First-principles data

Task: estimate the HSE06 + Boltzmann transport with a constant mean free path result for hexagonal Li2ZnGe (P6_3/mmc, No. 194) (r2SCAN structure) (remark: the same calculation in r2SCAN missed its lab check; so anisotropic that a polycrystal's value can lie far from the mean).
Answer: n_H(295 K) from the magnitude of the mean Hall coefficient 0.987 ×10²² cm⁻³ and μ_H/λ at 295 K (mean free path λ in nm) 1.15 cm2/V·s

Task: estimate the LAK + Boltzmann transport with a constant mean free path result for C15 NaPt2 (r2SCAN structure) (remark: the same calculation in r2SCAN missed its lab check).
Answer: n_H(295 K) from the magnitude of the mean Hall coefficient 3.48 ×10²² cm⁻³ and μ_H/λ at 295 K (mean free path λ in nm) 1.37 cm2/V·s

Q: What does LAK + Boltzmann transport with a constant mean free path give for hexagonal Ca2Ni12As7 (P-6, No. 174) (r2SCAN structure) (remark: the same calculation in r2SCAN missed its lab check; the mean Hall coefficient's sign depends on the scattering that is assumed; so anisotropic that a polycrystal's value can lie far from the mean)?
A: The n_H(295 K) from the magnitude of the mean Hall coefficient is 14.8 ×10²² cm⁻³ and the μ_H/λ at 295 K (mean free path λ in nm) is 0.234 cm2/V·s.

Task: estimate the r2SCAN+SOC + Boltzmann transport with a constant mean free path result for tetragonal HfV2H4 (I4_1/a, No. 88) (r2SCAN structure) (remark: the same calculation in r2SCAN missed its lab check).
Answer: n_H(295 K) from the magnitude of the mean Hall coefficient 14.0 ×10²² cm⁻³ and μ_H/λ at 295 K (mean free path λ in nm) 0.306 cm2/V·s

Q: What does r2SCAN + Boltzmann transport with a constant mean free path give for LaRhIn (P-62m) (r2SCAN structure) (remark: this method missed its lab check; the bands' parts of the mean Hall coefficient nearly cancel, so unequal scattering could change even its sign)?
A: The n_H(295 K) from the magnitude of the mean Hall coefficient is 21.0 ×10²² cm⁻³ and the μ_H/λ at 295 K (mean free path λ in nm) is 0.169 cm2/V·s.

Task: estimate the LAK + Boltzmann transport with a constant mean free path result for tetragonal MoSi2 (r2SCAN structure) (remark: the same calculation in r2SCAN missed its lab check).
Answer: n_H(295 K) from the magnitude of the mean Hall coefficient 0.986 ×10²² cm⁻³ and μ_H/λ at 295 K (mean free path λ in nm) 0.957 cm2/V·s

Q: What does PBEsol + Boltzmann transport with a constant mean free path give for CsCl-type YTl (Pm-3m) (r2SCAN structure) (remark: the same calculation in r2SCAN missed its lab check)?
A: The n_H(295 K) from the magnitude of the mean Hall coefficient is 2.14 ×10²² cm⁻³ and the μ_H/λ at 295 K (mean free path λ in nm) is 1.57 cm2/V·s.

Q: What does r2SCAN + Boltzmann transport with a constant mean free path give for hexagonal BaAu2 (P6/mmm, No. 191) (r2SCAN structure) (remark: this method missed its lab check)?
A: The n_H(295 K) from the magnitude of the mean Hall coefficient is 0.836 ×10²² cm⁻³ and the μ_H/λ at 295 K (mean free path λ in nm) is 3.06 cm2/V·s.

Q: What does PBEsol + Boltzmann transport with a constant mean free path give for hexagonal LaPtIn (P-62m, No. 189) (r2SCAN structure) (remark: the same calculation in r2SCAN missed its lab check)?
A: The n_H(295 K) from the magnitude of the mean Hall coefficient is 2.73 ×10²² cm⁻³ and the μ_H/λ at 295 K (mean free path λ in nm) is 1.20 cm2/V·s.

Task: estimate the HSE06 + Boltzmann transport with a constant mean free path result for LaRhIn2 (Cmcm) (r2SCAN structure, axes a < c < b) (remark: the same calculation in r2SCAN missed its lab check).
Answer: n_H(295 K) from the magnitude of the mean Hall coefficient 4.24 ×10²² cm⁻³ and μ_H/λ at 295 K (mean free path λ in nm) 0.720 cm2/V·s

Task: estimate the PBEsol + Boltzmann transport with a constant mean free path result for alpha-ThSi2-type LaGe2 (I41/amd) (r2SCAN structure) (remark: the same calculation in r2SCAN missed its lab check).
Answer: n_H(295 K) from the magnitude of the mean Hall coefficient 0.921 ×10²² cm⁻³ and μ_H/λ at 295 K (mean free path λ in nm) 3.58 cm2/V·s

Task: estimate the LAK + Boltzmann transport with a constant mean free path result for tetragonal SrNi2P2 (I4/mmm, No. 139) (r2SCAN structure) (remark: the same calculation in r2SCAN missed its lab check; so anisotropic that a polycrystal's value can lie far from the mean).
Answer: n_H(295 K) from the magnitude of the mean Hall coefficient 50.9 ×10²² cm⁻³ and μ_H/λ at 295 K (mean free path λ in nm) 0.114 cm2/V·s

Q: What does r2SCAN + Boltzmann transport with a constant mean free path give for NiRhAs (P4/nmm) (r2SCAN structure) (remark: this method missed its lab check; the bands' parts of the mean Hall coefficient nearly cancel, so unequal scattering could change even its sign)?
A: The n_H(295 K) from the magnitude of the mean Hall coefficient is 2.45 ×10²² cm⁻³ and the μ_H/λ at 295 K (mean free path λ in nm) is 0.871 cm2/V·s.

Task: estimate the LAK + Boltzmann transport with a constant mean free path result for tetragonal LaNiSi (I4_1md, No. 109) (r2SCAN structure) (remark: the same calculation in r2SCAN missed its lab check).
Answer: n_H(295 K) from the magnitude of the mean Hall coefficient 3.31 ×10²² cm⁻³ and μ_H/λ at 295 K (mean free path λ in nm) 0.926 cm2/V·s

Q: What does PBEsol + Boltzmann transport with a constant mean free path give for orthorhombic Zr2Ga3 (Fdd2, No. 43) (r2SCAN structure, axes c < a < b) (remark: the same calculation in r2SCAN missed its lab check)?
A: The n_H(295 K) from the magnitude of the mean Hall coefficient is 1.33 ×10²² cm⁻³ and the μ_H/λ at 295 K (mean free path λ in nm) is 2.41 cm2/V·s.

Q: What does r2SCAN+SOC + Boltzmann transport with a constant mean free path give for cementite-type Pd3P (r2SCAN structure, axes c < a < b) (remark: the same calculation in r2SCAN missed its lab check)?
A: The n_H(295 K) from the magnitude of the mean Hall coefficient is 34.7 ×10²² cm⁻³ and the μ_H/λ at 295 K (mean free path λ in nm) is 0.0992 cm2/V·s.

Q: What does r2SCAN + Boltzmann transport with a constant mean free path give for cubic perovskite BaNbO3 (Pm-3m, No. 221) (r2SCAN structure) (remark: this method missed its lab check)?
A: The n_H(295 K) from the magnitude of the mean Hall coefficient is 1.93 ×10²² cm⁻³ and the μ_H/λ at 295 K (mean free path λ in nm) is 2.12 cm2/V·s.

Task: estimate the LAK + Boltzmann transport with a constant mean free path result for tetragonal Sc3Rh5B2 (P4/mbm, No. 127) (r2SCAN structure) (remark: the same calculation in r2SCAN missed its lab check; so anisotropic that a polycrystal's value can lie far from the mean).
Answer: n_H(295 K) from the magnitude of the mean Hall coefficient 0.582 ×10²² cm⁻³ and μ_H/λ at 295 K (mean free path λ in nm) 5.77 cm2/V·s

Q: What does LAK + Boltzmann transport with a constant mean free path give for Na2In (C2221) (r2SCAN structure, axes a < c < b) (remark: the same calculation in r2SCAN missed its lab check; its Fermi surface is small, so slight doping could change this greatly)?
A: The n_H(295 K) from the magnitude of the mean Hall coefficient is 0.0399 ×10²² cm⁻³ and the μ_H/λ at 295 K (mean free path λ in nm) is 7.06 cm2/V·s.

Task: estimate the PBEsol + Boltzmann transport with a constant mean free path result for orthorhombic YOsB4 (Pbam, No. 55) (r2SCAN structure, axes c < a < b) (remark: the same calculation in r2SCAN missed its lab check).
Answer: n_H(295 K) from the magnitude of the mean Hall coefficient 0.757 ×10²² cm⁻³ and μ_H/λ at 295 K (mean free path λ in nm) 3.01 cm2/V·s

Q: What does PBEsol + Boltzmann transport with a constant mean free path give for tetragonal WNi4 (I4/m, No. 87) (r2SCAN structure) (remark: the same calculation in r2SCAN missed its lab check)?
A: The n_H(295 K) from the magnitude of the mean Hall coefficient is 6.99 ×10²² cm⁻³ and the μ_H/λ at 295 K (mean free path λ in nm) is 0.747 cm2/V·s.

Q: What does LAK + Boltzmann transport with a constant mean free path give for ZrOsGe (P-62m) (r2SCAN structure) (remark: the same calculation in r2SCAN missed its lab check; so anisotropic that a polycrystal's value can lie far from the mean)?
A: The n_H(295 K) from the magnitude of the mean Hall coefficient is 1.29 ×10²² cm⁻³ and the μ_H/λ at 295 K (mean free path λ in nm) is 3.05 cm2/V·s.

Q: What does r2SCAN + Boltzmann transport with a constant mean free path give for Ba3Cd2Sb4 (C2/m) (r2SCAN structure, axes b < c < a) (remark: this method missed its lab check; without dispersion, so weakly bound layers or chains may lie too far apart; its Fermi surface is small, so slight doping could change this greatly; so anisotropic that a polycrystal's value can lie far from the mean)?
A: The n_H(295 K) from the magnitude of the mean Hall coefficient is 0.0808 ×10²² cm⁻³ and the μ_H/λ at 295 K (mean free path λ in nm) is 4.50 cm2/V·s.

Task: estimate the LAK + Boltzmann transport with a constant mean free path result for tetragonal BaMg4Si3 (P4/mmm, No. 123) (r2SCAN structure) (remark: the same calculation in r2SCAN missed its lab check; its Fermi surface is small, so slight doping could change this greatly).
Answer: n_H(295 K) from the magnitude of the mean Hall coefficient 0.0380 ×10²² cm⁻³ and μ_H/λ at 295 K (mean free path λ in nm) 7.47 cm2/V·s

Task: estimate the r2SCAN + Boltzmann transport with a constant mean free path result for YPdGa2 (Cmcm) (r2SCAN structure, axes a < c < b) (remark: this method missed its lab check).
Answer: n_H(295 K) from the magnitude of the mean Hall coefficient 1.49 ×10²² cm⁻³ and μ_H/λ at 295 K (mean free path λ in nm) 2.64 cm2/V·s

Task: estimate the r2SCAN + Boltzmann transport with a constant mean free path result for orthorhombic Al2NiSc (Cmcm, No. 63) (r2SCAN structure, axes a < c < b) (remark: this method missed its lab check; so anisotropic that a polycrystal's value can lie far from the mean).
Answer: n_H(295 K) from the magnitude of the mean Hall coefficient 2.75 ×10²² cm⁻³ and μ_H/λ at 295 K (mean free path λ in nm) 1.43 cm2/V·s

Task: estimate the HSE06 + Boltzmann transport with a constant mean free path result for trigonal Ta2N (P-3m1, No. 164) (r2SCAN structure) (remark: the same calculation in r2SCAN missed its lab check).
Answer: n_H(295 K) from the magnitude of the mean Hall coefficient 8.86 ×10²² cm⁻³ and μ_H/λ at 295 K (mean free path λ in nm) 0.705 cm2/V·s

Q: What does r2SCAN+SOC + Boltzmann transport with a constant mean free path give for monoclinic Sc3RhC4 (C2/m, No. 12) (r2SCAN structure, axes c < a < b) (remark: the same calculation in r2SCAN missed its lab check; so anisotropic that a polycrystal's value can lie far from the mean)?
A: The n_H(295 K) from the magnitude of the mean Hall coefficient is 0.481 ×10²² cm⁻³ and the μ_H/λ at 295 K (mean free path λ in nm) is 3.14 cm2/V·s.

Task: estimate the LAK + Boltzmann transport with a constant mean free path result for Heusler LiAg2In (Fm-3m) (r2SCAN structure) (remark: the same calculation in r2SCAN missed its lab check).
Answer: n_H(295 K) from the magnitude of the mean Hall coefficient 9.46 ×10²² cm⁻³ and μ_H/λ at 295 K (mean free path λ in nm) 0.697 cm2/V·s

Q: What does LAK + Boltzmann transport with a constant mean free path give for LuNi4Sn (F-43m) (r2SCAN structure) (remark: the same calculation in r2SCAN missed its lab check)?
A: The n_H(295 K) from the magnitude of the mean Hall coefficient is 3.53 ×10²² cm⁻³ and the μ_H/λ at 295 K (mean free path λ in nm) is 1.15 cm2/V·s.

Task: estimate the PBEsol + Boltzmann transport with a constant mean free path result for rhombohedral Li3In2 (R-3m, No. 166) (r2SCAN structure) (remark: the same calculation in r2SCAN missed its lab check).
Answer: n_H(295 K) from the magnitude of the mean Hall coefficient 1.79 ×10²² cm⁻³ and μ_H/λ at 295 K (mean free path λ in nm) 2.05 cm2/V·s

Q: What does PBEsol + Boltzmann transport with a constant mean free path give for tetragonal Nb3Si (I-4, No. 82) (r2SCAN structure) (remark: the same calculation in r2SCAN missed its lab check)?
A: The n_H(295 K) from the magnitude of the mean Hall coefficient is 2.62 ×10²² cm⁻³ and the μ_H/λ at 295 K (mean free path λ in nm) is 0.743 cm2/V·s.